* As3Ga6N2Sb (Cm): DFT (PBE) mean atomic volume 20.0 Å3/atom
* Al5In3P6As2 (C2): DFT (PBE) mean atomic volume 23.4 Å3/atom